{"formula": "Fe2CaSi2B", "sg": "P4/mmm", "xc": "DFT-r2SCAN", "Vzz(Si) [×10²¹ V/m²]": 1.84, "ηQ(Si)": 0.00, "Vzz(B) [×10²¹ V/m²]": 1.69, "ηQ(B)": 0.00, "B quadrupolar coupling magnitude [MHz]": 1.66, "highest nuclear quadrupole resonance frequency of boron [MHz]": 0.828}
{"formula": "CuMnNbS4", "sg": "Imma", "xc": "DFT-r2SCAN", "volume [Å³/atom]": 18}
{"formula": "SnHf2Sc", "sg": "Cmcm", "case": "119Sn Mössbauer spectroscopy", "xc": "DFT-r2SCAN", "Sn isomer shift δ (vs. CaSnO3 or SnO2) [mm/s]": 1.70, "Mössbauer quadrupole splitting of tin [mm/s]": 0.25, "Vzz(Sn) [×10²¹ V/m²]": -2.94, "ηQ(Sn)": 0.35}
{"formula": "Co2Te3O10Se", "sg": "Pnma", "xc": "r²SCAN+U", "hull distance [meV/atom]": 0.0, "mass density [g/cm^3]": 5.30, "formation enthalpy with spin-orbit coupling [eV atom⁻¹]": -1.173}
{"formula": "V3BaCs2F12", "sg": "C2/m", "xc": "r²SCAN+U", "Cs 5p orbital occupancy per atom": 6.0, "occupied Cs 5p band centre relative to EF [eV]": -9.05, "Ba 5p orbital occupancy per atom": 5.9, "occupied Ba 5p band centre relative to EF [eV]": -13.18, "V 3d orbital occupancy per atom": 3.1, "occupied V 3d band centre relative to EF [eV]": -2.92}
{"formula": "Rb2PdPu3O12", "sg": "C2/m", "xc": "DFT-r2SCAN", "magnetic moment [μB/atom]": 0.2}
{"formula": "Rh4CaSr2Sb3", "sg": "P-4m2", "xc": "DFT-r2SCAN", "K0 [GPa]": 92}
{"formula": "In2Ca3", "sg": "C2/c", "xc": "DFT-r2SCAN", "CIELAB lightness L*": 82, "CIE a*": -1, "CIELAB b*": 6, "CIELAB chroma C*": 7}
{"formula": "CsNaHfS3", "sg": "Cmcm", "xc": "r²SCAN+rVV10", "Vzz(Cs) [×10²¹ V/m²]": 9.80, "ηQ(Cs)": 0.21, "Cs quadrupolar coupling magnitude [MHz]": 0.813, "highest nuclear quadrupole resonance frequency of cesium [MHz]": 0.173, "Vzz(Na) [×10²¹ V/m²]": -0.21, "ηQ(Na)": 0.95}
{"formula": "Na2CaLaF8", "sg": "Pmmm", "xc": "DFT-r2SCAN", "Ca quadrupolar coupling magnitude [MHz]": 1.20, "highest nuclear quadrupole resonance frequency of calcium [MHz]": 0.255, "Vzz(La) [×10²¹ V/m²]": 7.65, "ηQ(La)": 0.05, "La quadrupolar coupling magnitude [MHz]": 38.1, "highest nuclear quadrupole resonance frequency of lanthanum [MHz]": 8.17}
{"formula": "Zn4Ni2La", "sg": "P4_2/mnm", "xc": "DFT-r2SCAN", "G [GPa]": 34.4, "tensile modulus [GPa]": 93.1, "negative ratio of transverse to axial strain": 0.35, "mass density [g/cm^3]": 7.82, "modulus of hydrostatic compression [GPa]": 104, "universal anisotropy factor AU": 0.34}
{"formula": "In8Mg2Ca", "sg": "C2/m", "xc": "DFT-r2SCAN", "Ca 3d PDOS at EF (states/eV/Ca atom)": 0.35, "In 5s PDOS at EF (states/eV/In atom)": 0.11, "In 5p PDOS at EF (states/eV/In atom)": 0.33}
{"formula": "Na3AcPu2S6", "sg": "C2/m", "xc": "DFT-r2SCAN", "Vzz(Ac) [×10²¹ V/m²]": 16.5, "ηQ(Ac)": 0.12}
{"formula": "Nb3TiSc3N8", "sg": "R-3m", "xc": "DFT-r2SCAN", "mean net atomic charge of Sc from Bader analysis [e]": 1.84, "mean net atomic charge of Ti from Bader analysis [e]": 2.00, "mean net atomic charge of Nb from Bader analysis [e]": 2.12, "mean net atomic charge of N from Bader analysis [e]": -1.73}
{"formula": "RuCu2BiO6", "sg": "C2/c", "xc": "DFT-r2SCAN", "total DOS at the Fermi energy calculated with SOC [per eV per atom]": 0.07}
{"formula": "C11H7Cl3N2O", "sg": "P-1", "xc": "r²SCAN+rVV10 shifted to the HSE06 gap", "refractive index n (λ → ∞)": 1.80, "electronic contribution to the dielectric constant": 3.25, "real part of the complex refractive index at 589 nm": 1.85, "long-wavelength refractive-index anisotropy": 0.419, "optical anisotropy Δn (589 nm)": 0.468, "Abbe number": 22}